We ran PBEsol on In3GaO6 [R3] (+1.5% biaxial strain in the (0001) plane) (remark: doubtful) and found that its orientationally averaged effective hole mass (harmonic average) is 2.648 mₑ.
When Sc2InN3 [P-3m1] (-2% uniaxial strain along [0001]) is calculated with LDA (remark: doubtful), the orientationally averaged effective hole mass (harmonic average) is 0.569 mₑ.
When GaAl2N3 [P3m1] is calculated with PBE (remark: doubtful), the orientationally averaged effective hole mass (harmonic average) is 0.561 mₑ.
We ran PBE on Ga4Al2P3Sb3 [P-4m2] (remark: doubtful: the gap is so narrow that the bands may be inverted) and found that its orientationally averaged effective hole mass (harmonic average) is 0.089 mₑ.
When ScAlN2 [R-3m] is calculated with PBE, the orientationally averaged effective hole mass (harmonic average) is 0.455 mₑ.
When Sr2ScNbO6 [P4/mmm] is calculated with TPSS (remark: doubtful), the orientationally averaged effective hole mass (harmonic average) is 1.423 mₑ.
We ran PBE on Li8ZrO6 [R-3] (at 9 GPa) and found that its orientationally averaged effective hole mass (harmonic average) is 1.549 mₑ.
We ran PBE on PbHfO2S [P4/mmm] (remark: doubtful) and found that its orientationally averaged effective hole mass (harmonic average) is 1.892 mₑ.
When Pb4Sb2S5Te2 [R-3m] is calculated with vdW-DF-cx (remark: doubtful: the gap is so narrow that the bands may be inverted), the orientationally averaged effective hole mass (harmonic average) is 0.101 mₑ.
We ran PBEsol on AlIn3O6 [Cm] and found that its orientationally averaged effective hole mass (harmonic average) is 1.546 mₑ.
We ran PBEsol on Cu4Al3GaO8 [P-3m1] (remark: doubtful) and found that its orientationally averaged effective hole mass (harmonic average) is 4.029 mₑ.
When ilmenite-type manganese metagermanate (at 5 GPa) is calculated with PBEsol (remark: doubtful), the orientationally averaged effective hole mass (harmonic average) is 2.444 mₑ.